DFT results

HgSe₃Si (P1̄)
functional: r2SCAN + spin-orbit coupling
energy separation of the spin-split valence bands: 0.00 meV
valence-band spin-splitting coefficient α: 0.00 eV Å
spin splitting of the conduction band: 0.00 meV
spin-splitting parameter α of the conduction band: 0.00 eV Å

H₃KS (Pmc2₁)
functional: r2SCAN + spin-orbit coupling
energy separation of the spin-split valence bands: 0.00 meV
spin splitting of the conduction band: 0.00 meV

BaH₈Mg₂Os (P4₂/mmc)
functional: r2SCAN + spin-orbit coupling
energy separation of the spin-split valence bands: 0.00 meV
valence-band spin-splitting coefficient α: 0.00 eV Å
spin splitting of the conduction band: 0.00 meV
spin-splitting parameter α of the conduction band: 0.00 eV Å

K₄(H₂P₂O₇)₂·H₂O (C2/c)
functional: r2SCAN + spin-orbit coupling
energy separation of the spin-split valence bands: 0.00 meV
valence-band spin-splitting coefficient α: 0.00 eV Å
spin splitting of the conduction band: 0.00 meV
spin-splitting parameter α of the conduction band: 0.00 eV Å

Ba₃CeMgS₆ (R3̄c)
functional: r2SCAN + spin-orbit coupling
energy separation of the spin-split valence bands: 0.00 meV
valence-band spin-splitting coefficient α: 0.00 eV Å
spin splitting of the conduction band: 0.00 meV
spin-splitting parameter α of the conduction band: 0.00 eV Å

MoO₆Sr₃ (R3̄)
functional: r2SCAN + spin-orbit coupling
energy separation of the spin-split valence bands: 0.00 meV
valence-band spin-splitting coefficient α: 0.00 eV Å
spin splitting of the conduction band: 0.00 meV
spin-splitting parameter α of the conduction band: 0.00 eV Å

Rb3Pb2I2Br5 (I4/mmm)
functional: r2SCAN + spin-orbit coupling
energy separation of the spin-split valence bands: 0.00 meV
valence-band spin-splitting coefficient α: 0.00 eV Å
spin splitting of the conduction band: 0.00 meV
spin-splitting parameter α of the conduction band: 0.00 eV Å

Mg2GeSiN4 (Pmn21)
functional: r2SCAN + spin-orbit coupling
energy separation of the spin-split valence bands: 0.00 meV
spin splitting of the conduction band: 0.00 meV

O₂PbS₂SrZn₂ (P3m1)
functional: r2SCAN + spin-orbit coupling
energy separation of the spin-split valence bands: 11 meV
spin splitting of the conduction band: 7 meV
spin-splitting parameter α of the conduction band: 0.28 eV Å

Po₄TaTl₃ (I4̄3m)
functional: r2SCAN + spin-orbit coupling
energy separation of the spin-split valence bands: 5 meV
spin splitting of the conduction band: 170 meV
spin-splitting parameter α of the conduction band: 1.8 eV Å

F₆Li₂Si (P4₂/mnm)
functional: r2SCAN + spin-orbit coupling
energy separation of the spin-split valence bands: 0.00 meV
valence-band spin-splitting coefficient α: 0.00 eV Å
spin splitting of the conduction band: 0.00 meV
spin-splitting parameter α of the conduction band: 0.00 eV Å

Cd₄Cl₈Hg (C2/m)
functional: r2SCAN + spin-orbit coupling
energy separation of the spin-split valence bands: 0.00 meV
valence-band spin-splitting coefficient α: 0.00 eV Å
spin splitting of the conduction band: 0.00 meV
spin-splitting parameter α of the conduction band: 0.00 eV Å